DFT results

CCSD(T)//ωB97X-D3(BJ) run on dissociative electron ionisation of an isolated Si3H8 molecule into SiH(SiH3)2⁺, atomic hydrogen and 2 outgoing electrons (remark: not checked against measurements) finished: thermodynamic threshold energy at 0 K = 11.05 eV
RPBE//rev-vdW-DF2 run on dissociation of adsorbed CH4 into adsorbed CH3 and H on Rh(211) (remark: not checked against measurements) finished: energy change of the surface reaction, each species adsorbed on its own = -0.08 eV
HSE06 (relaxed in HSE06) run on substitutional chlorine impurity (Cl_O) in amorphous In-Ga-Zn-O of composition In:Ga:Zn = 5:1:6, O site, d(O–Zn) = 1.94, 1.97, 2.03 Å and d(O–In) = 2.10 Å in the defect-free cell (remark: a learned potential made the glass; not checked against measurements; one site in one model) finished: ΔE_rxn of O vacancy filling (½Cl2 reference, charge 0 → +1, E_F = E_C, negative when favored) = -1.97 eV, ΔE_rxn of O vacancy filling (½Cl2 reference, charge +2 → +1, E_F = E_C, negative when favored) = -1.40 eV
r²SCAN+rVV10 run on wz-GaN:Zn,Ti with 8.33% Zn and 8.33% Ti as percentages of all cation sites, fully relaxed, one Ga40Zn4Ti4N48 SQS, lowest unconstrained polarization switching pathway found for 48 f.u. (remark: not checked against measurements) finished: energy barrier to polarisation reversal, ΔE_b = 104.5 meV per formula unit
DFT-r2SCAN run on cubic RuAl (ruthenium aluminide) (Pm-3m), substitutional Cr on the Ru sublattice at an anti-phase boundary on (112), displacement vector 1/2[11-1], after lateral displacement from the ideal structure finished: Bader charge of Cr at the site nearest the fault plane = 0.46 e, d_min(Cr–X) at the site nearest the fault plane, X = any neighboring atom = 2.444 angstrom, Bader charge of Cr far from the fault = 0.24 e, shortest interatomic distance to Cr at a site far from the fault = 2.647 angstrom, defect relaxation volume away from the fault, in the bulk-like region = 2.2 Å^3
DFT-r2SCAN run on zinc-blende ZnSe, substitutional Sn on the Zn site finished: unpaired electron number in the q = +2 state = 0.0, unpaired electron number in the q = +1 state = 1, unpaired electron number in the q = 0 state = 0.0, μ_Sn in the PAW sphere at defect charge state q = +1 = 0.18 μB
ωB97X-D3(BJ) run on gaseous InMe2Cl⁻, doublet, anion of: chlorodimethylindium finished: central atom–ligand distance d(In–C) = 2.212 angstrom, In–Cl interatomic distance = 2.511 angstrom, angle C-In-C = 113 °, angle between the In–C and In–Cl bonds = 102 °
LAK + Landauer transport run on Σ33 (714)[11-2] symmetric tilt grain boundary in fcc Ir (remark: the same calculation in r2SCAN missed its lab check) finished: specific resistance = 0.568 fΩ m², average reflection probability R = 53.3 %, ballistic Landauer conductance per unit area = 0.9390 ×10¹⁵ S/m²
HSE06 ΔSCF on r²SCAN+rVV10 geometries run on gaseous tricarbonyl(2,3-dimethylbutadiene)ruthenium (Ru(dmbd)(CO)3), Ru atom (bonded to 7 C), isolated molecule (remark: its lab check passed, but lacked some of these elements; less sure for a transition metal in a compound) finished: core-level Ru 3d5/2 binding-energy shift (relative to Ru bonded to 10 C in gaseous RuCp2) = 1.49 eV
PBEsol ΔSCF on r²SCAN geometries run on alpha-quartz silica, substitutional Hf on the Si site, charge 0, atom: O with 2 Si at 1.62 to 1.63 Å, 3.4 Å from the defect (remark: such values missed their lab check) finished: O 1s core-level binding energy shift from the defect-free crystal = 0.08 eV
DFT-r2SCAN run on orthorhombic TiSi2 (titanium disilicide) (Fddd), substitutional Mn on the Si site, lattice parameters ordered a < b < c finished: relaxation volume V_rel calculated with a supercell of 192 lattice sites = 4.5 Å^3, shortest defect–Si distance = 2.53 angstrom, net atomic charge of the Mn defect atom from Bader analysis = 0.19 e, Mn defect site moment along the supercell's total magnetic moment = 3.40 μB
DFT-r2SCAN run on Si (Fd-3m), in tension along [110], other stresses relaxed (remark: not checked against measurements) finished: ε_eng at peak tensile stress = 25 %
B3LYP-D4/C-PCM with no outer waters run on aqueous [Co(H2O)6]²⁺, octahedral, quartet finished: highest harmonic frequency = 3825 1/cm
DFT-HSE06 run on monoclinic gallium oxide, substitutional Ca on the Ga site, energetically preferred configuration in each charge state (remark: the supercell may bias an open shell's anisotropy; not checked against measurements) finished: slope of the defect formation energy versus biaxial strain in the (001) plane (tensile positive) for charge state 0 = -230 meV/%, dE_f/dε (uniaxial stress ∥ [100], tensile ε > 0, q = 0) = -51 meV/%
r²SCAN+rVV10 run on rutile cell of 8 TiO2 formula units in which 1 Zn and 1 W occupy Ti sites, lowest-energy arrangement identified, zero stress, space group Cm (No. 8) (remark: not checked against measurements; functionals give different space groups) finished: VBM O fraction = 0.98, Ti character of the CBM = 0.75, W character of the CBM = 0.17, O character of the CBM = 0.07
DFT-HSE06 run on cubic gallium phosphide, substitutional B on the P site, chemical potentials referenced to the elemental phases (remark: not checked against measurements) finished: formation energy for E_F in the middle of the band gap = 2.54 eV, preferred defect charge q with the electron chemical potential at mid-gap = -2 e, defect formation energy of the 0 charge state for E_F at the valence band edge = 3.90 eV, defect formation energy of the -1 charge state for E_F at the valence band edge = 4.15 eV, defect formation energy of the -2 charge state for E_F at the valence band edge = 4.80 eV